{"formula": "Sm2Ir3PdSi4", "sg": "P-4m2", "xc": "HSE", "net spin moment [μB/atom]": 1.05}
{"formula": "cubic PbTm₃Ge", "sg": "Pm3̄m, cubic", "xc": "MVS", "net spin moment [μB/atom]": 1.03}